{"formula": "single H substituting for one O in amorphous Sn–Zn oxide of composition Sn:Zn = 1:2", "case": "averaged over sites", "xc": "DD-PBE0", "remark": "a learned potential made the glass; not checked against measurements", "energy change per H on filling the vacancy from H₂ gas (negative if energy is released), charge state 0 when empty and +1 when filled, EF = EC [eV]": 0.31, "energy change per H on filling the vacancy from H₂ gas (negative if energy is released), charge state +2 when empty and +1 when filled, EF = EC [eV]": -1.12}
{"formula": "an O vacancy holding one H in amorphous In2O3 (in cells of 150 atoms)", "case": "mean over sites", "xc": "hybrid DFT (HSE06)", "remark": "a learned potential made the glass; not checked against measurements", "energy change per H on filling the vacancy from H₂ gas (negative if energy is released), charge state 0 when empty and +1 when filled, EF = EC [eV]": -0.86, "energy change per H on filling the vacancy from H₂ gas (negative if energy is released), charge state +2 when empty and +1 when filled, EF = EC [eV]": 0.51}